Task: estimate the r²SCAN+rVV10 result for AgCd2InSe4 (Pc).
Answer: magnetic moment per atom 0.0 μB per atom

Q: What does DFT-r2SCAN give for Pt1 Rh1 Si1 (#62)?
A: The bulk elastic modulus is 217 GPa.

Task: estimate the DFT-r2SCAN result for Al1 Eu2 O6 V1 (#225).
Answer: magnetic moment per atom 1.4 μB per atom

Task: estimate the DFT-r2SCAN result for Eu1 Na1 Os4 P4 (#65).
Answer: V/N 17 Å³ per atom

Task: estimate the DFT-PBE result for Hg2 Mn1 Na2 S4 (#86).
Answer: calculated minimum direct energy gap 1.61 eV

Q: What does DFT-r2SCAN give for Ta3V2B2 (Cmmm)?
A: The magnetic moment per atom is 0.0 μB per atom.

Task: estimate the r²SCAN+rVV10 result for F6 Rb1 Ru1 (#148).
Answer: maximum spin polarization of the current over all directions 0.0 %, maximum altermagnetic spin splitting 0.00 eV and mean altermagnetic spin-splitting energy ⟨ΔE⟩ 0.000 eV

Q: What does DFT-r2SCAN give for Al1 Pt1 Y1 (#198)?
A: The calculated density is 7.77 g/cm^3, the formation energy with respect to competing phases is 178 meV/atom, the cohesive energy per atom is 5.53 eV atom⁻¹ and the density of states at the Fermi energy is 0.55 per eV per atom.